formula & symmetry & case & functional & remark & result & measured \\
\hline
InAlN2 & I-42d & (110) surface, 8.3 Å film & PBE+rVV10L & doubtful: it includes the strain energy of another functional's geometry & surface energy σ 1.98 J/m² & - \\
yttrium oxide (Y2O3) & R-3c & (0001) surface plane, 5.1 Å thick film & PBE & - & calculated Eg 2.02 eV & bulk Y2O3 (Ia-3): band gap = 5.6 eV (approximate) \\
Rb4PdPtC4 & C2/m & (010) surface, 10.7 Å film & PBEsol & - & nearest-neighbor distance averaged over all atoms 2.076 Å; film thickness measured between the outermost atomic centers 8.142 Å; min. internuclear distance 1.271 Å & - \\
WMo6 & R-3 & (11-20) surface plane, 17.6 Å thick film & r2SCAN & doubtful: it includes the strain energy of another functional's geometry & surface energy σ 3.21 J/m² & - \\